nitrogen as an impurity at the asymmetrical 70° (10 6̄ 4̄ 1)//(8 6̄ 2̄ 9̄) boundary in h.c.p. ruthenium (lowest-energy solute arrangement identified, 1.99 per nm²) was studied in PBEsol + Landauer transport (remark: the same calculation in r2SCAN missed its lab check on pure metals' clean boundaries; a lower structure may exist), where its RA_doped − RA_clean equals 0.009 fΩ m², its ASR (area-specific resistance) equals 0.772 fΩ m², its R̄ (incident from (10 6̄ 4̄ 1) grain) equals 51.9 %, its R̄ (incident from (8 6̄ 2̄ 9̄) grain) equals 57.7 % and its specific Landauer conductance (per unit area) equals 0.7100 ×10¹⁵ S/m².

Within transition-state theory on PBEsol with r2SCAN+rVV10's prefactor, an Mo adatom at a close-packed step on Mo(110) with Bi at alternate step-edge sites (remark: the same calculation in r2SCAN+rVV10 missed its lab check on barriers; the adatom is metastable, as it's lower once it enters or rearranges the surface; the added element's arrangement is assumed) is found to have a step-edge diffusion hop rate per path along the lower side of the step at 25 °C of 0.062 s⁻¹, a step-edge diffusion hop rate per path along the lower side of the step at 100 °C of 31 s⁻¹, a step-edge diffusion hop rate per path along the lower side of the step at 250 °C of 38000 s⁻¹ and a step-edge diffusion hop rate per path along the lower side of the step at 400 °C of 2e+06 s⁻¹.

Within HSE06 (relaxed in HSE06) + transition-state theory with r2SCAN prefactors, an O vacancy in amorphous In-Ga oxide (In:Ga = 2:1) (180-atom sample no. 6) (remark: a learned potential made the glass; not checked against measurements; corrected for the glass's own relaxation) is found to have an Arrhenius Ea of defect diffusivity D, charge +2, 100–400 °C of 1.59 eV and a log10 D0 (cm²/s), q = +2, 100–400 °C of -1.2.

Within RPBE//r2SCAN+rVV10, the reaction Sn(OCH3)* + 3 F* → Sn vacancy + SnF3(OCH3)(g) at a top Sn atom (originally bonded to 5 O and 1 F) on SnO₂(110) (rutile, fluorinated, F coverage 9.3 nm⁻²) (A = 1.29 nm² per surface cell) (remark: not checked against measurements; a state may be metastable; its electronic state is in doubt; sensitive to the slab's thickness) is found to have an energy change on desorption of the etch product of 2.47 eV.

the reaction Cu(hfac)2(g) + 4 [AlH(CH3)2]2(g) → CuAl2(s) + 2 Al(hfac)(CH3)2(g) + 4 Al(CH3)3(g) + 4 H2(g) (hfac: hexafluoroacetylacetonate) was studied in rev-vdW-DF2 (remark: this method missed its lab check, putting depositions too far uphill), where its reaction energy without zero-point or thermal corrections equals -2.83 eV, its reaction Gibbs energy at 200 °C with all gaseous species at partial pressures of 1 bar equals -6.39 eV, its reaction Gibbs energy at 300 °C with all gaseous species at partial pressures of 1 bar equals -7.08 eV and its reaction Gibbs energy at 400 °C with all gaseous species at partial pressures of 1 bar equals -7.77 eV.

Pca2₁ ZrO₂ with Ga on 3.12% and Ta on 3.12% of the cation sites (zero stress, one Zr₃₀GaTaO₆₄ special quasirandom structure (SQS)) was studied in r2SCAN+rVV10, where its mass per unit volume equals 6.170 g/cc and its effective frequency of the polar lattice vibrations equals 302 cm^-1.

Within ωB97M-V//ωB97X-D3(BJ), the gas-phase dissociation SnMe2⁻ → SnMe + CH3⁻ (remark: not checked against measurements) is found to have a 0 K dissociation energy of 3.02 eV.

N on O's site next to interstitial H in HfSiO4 [I41/amd] (charge -1, spin 1/2, about C1 symmetry, nucleus: N with 1 H at 1.03 Å, 1 Si at 1.70 Å and 2 Hf at 2.18 to 2.28 Å, part of the defect, 3.86 Å from the atom with the most spin) was studied in r2SCAN on HSE06 geometries (remark: this charge is never the stable one), where its e²Qq/h (¹⁴N) equals 2.36 MHz and its net spin within the atom's Voronoi cell equals 0.001 electrons.

V_O–H complex near the a-Al₂O₃/a-In₃GaZn₂O₈ interface (2.6 Å into the a-In₃GaZn₂O₈ from interface 1) was studied in hybrid DFT (HSE06) (remark: one site in one model; the passivant doesn't stay bonded at the defect; its depth differs with its charge), where its net spin magnetic moment in charge state +3 equals 0.00 μB, its shortest interatomic distance from the H atom to a bonded neighbour, O, charge state +3 equals 0.998 Å and its IAO partial charge on H (charge state +3) equals 0.38 e.

Within LAK on r2SCAN geometries, an O atom (bonded to 1 Ga and 2 Zn; 2.58 Å from the defect) at interstitial H (charge -1; as H on metal; nearest metals Ga at 1.7 Å, Zn at 1.7 Å, Zn at 2.8 Å, Ga at 3.1 Å and Zn at 3.2 Å) in amorphous InGaZnO4 (remark: such values missed their lab check; a learned potential made the glass; usually not the lowest form at this charge) is found to have a C_Q(¹⁷O) of -4.32 MHz.

Within DFT (r2SCAN), an unsupported (0001) film with a thickness of 1.75 nm, made of hexagonal MoP [P6̄m2] (11 atomic planes, Mo termination on each side, ordered H adsorption on the top surface at 5.5 atoms nm⁻²) is found to have an adsorbate height h_H measured from the film's topmost atom of 0.77 Å and a smallest H adatom–Mo nearest-neighbour separation of 2.02 Å.

Within DFT (PBEsol), boron-doped wurtzite AlN (4.17% of cation sites) ((0001) film, -1% biaxial strain, Al₄₆B₂N₄₈ SQS cell, homogeneous polarization switching via the h-BN-like structure) is found to have a Ps along c (ΔP/2) of 140.9 μC cm⁻².